First-principles data

amorphous indium gallium zinc oxide with an atomic ratio of In:Ga:Zn = 10:1:1, O atom (bonded to 3 In and 1 Zn; 3.33 Å from the defect) at an O vacancy holding two H (charge +2; as one H on metal and a hydroxyl; the missing O was bonded to 3 In and 1 Ga; nearest metals Ga at 1.8 Å, In at 2.2 Å, In at 2.5 Å, In at 2.8 Å and In at 3.6 Å) / r²SCAN (remark: such values missed their lab check; a learned potential made the glass; includes a lasting rearrangement of the glass) / electric quadrupole coupling constant C_Q of the O-17 nucleus 1.81 MHz / η_Q 0.36
amorphous indium gallium zinc oxide with an atomic ratio of In:Ga:Zn = 2:3:1, O atom (bonded to 1 In, 1 Ga and 1 Zn; 3.39 Å from the defect) at an O vacancy with one H 3.0 Å away (charge -1; as H on metal; the missing O was bonded to 2 Ga and 1 Zn; the metals nearest to the vacant site are Zn at 1.8 Å, In at 2.0 Å, In at 2.5 Å, Ga at 3.3 Å and Ga at 3.5 Å) / r²SCAN (remark: such values missed their lab check; a learned potential made the glass; metals trap two of the electrons, and in HSE06 such forms are almost never as stable as charge +1; includes a lasting rearrangement of the glass) / electric quadrupole coupling constant C_Q of the O-17 nucleus 5.01 MHz / η_Q 0.29